| Compound | Symmetry | System | Functional | Remark | Result |
|---|---|---|---|---|---|
| an adlayer of CH3O on Pt(111) | - | 1.29 nm² cell | rev-vdW-DF2 | - | WF at 0.8 per nm² 5.39 eV; q_Bader per adsorbate (average, 0.8 nm⁻²) -0.34 e; WF at 3.1 per nm² 5.05 eV; q_Bader per adsorbate (average, 3.1 nm⁻²) -0.33 e; WF at 4.7 per nm² 4.70 eV; q_Bader per adsorbate (average, 4.7 nm⁻²) -0.35 e |
| reaction MoBr4* + SiH3* → MoBr3* + SiH3Br* on the Si-terminated Mo3Si(110) surface | - | - | optB88-vdW//rev-vdW-DF2 | this method puts whole depositions too far uphill | reaction energy with each species adsorbed separately -0.49 eV |
| nickel monosilicide (NiSi) | No. 62 | freestanding [010]-oriented nanowire, 1 nm in diameter,, Ni11Si11 per period, 22 atoms in total | DFT (r2SCAN) | this method missed its lab check on elements' work functions | work function 4.63 eV |
| *COOH → *CO + *OH on the Si-terminated (112) facet of tetragonal-phase MoSi2 | - | - | harmonic transition-state theory on r2SCAN+rVV10//rev-vdW-DF2 | the same calculation in rev-vdW-DF2 missed its lab check on barriers | log10 of the forward rate coefficient in s⁻¹ at 200 °C 5.5; log10 of the forward rate coefficient in s⁻¹ at 300 °C 7.0; log10 of the forward rate coefficient in s⁻¹ at 400 °C 8.1; log₁₀(k_−1/s⁻¹), reverse step, per site with θ = 1 for each reacting adsorbate, T = 300 °C -1.0 |
| a-Ga-Zn-O (cation ratio Ga:Zn = 5:1) | - | O atom (bonded to 3 Ga at 1.80 to 1.97 Å), defect-free quenched configuration #1 | LAK on r2SCAN geometries | such values missed their lab check; a learned potential made the glass | oxygen-17 quadrupolar coupling C_Q 3.08 MHz |
| an isolated pair of neutral As and Zr atoms | - | lowest electronic state found, head-on collision, by centre-of-mass energy | scalar-relativistic CCSD(T) | not checked against measurements | r_min(E = 1000 eV) 0.619 angstrom; r_min(E = 3000 eV) 0.440 angstrom |
| Al6Re | Cmcm | Al-Re divacancy | DFT (r2SCAN) | this method missed its lab check on diffusion in compounds; may depend on the cell's size; uses lower magnetic states in which it wasn't relaxed | defect formation energy (effective), E_f^eff, for the on-stoichiometry crystal at 300 °C 1.92 eV |
| Si(100)(2×1) with 0.5 ML OH and 0.5 ML H paired on each dimer, with OH confined to one side of the row | - | surface Si atom (bonded to O and 2 Si, and to O of the adsorbate; 1.4 Å below the adsorbate-free surface's top heavy atom) beside reacted HCOOH (inserted into a surface Si-Si bond), at a coverage of 0.85/nm² | r2SCAN on r2SCAN+rVV10 geometries | other products may be lower | atoms-in-molecules (AIM) charge on Si in the ground state 1.62 e; Bader charge on Si in the core-hole state, including the charge of the hole 0.86 e |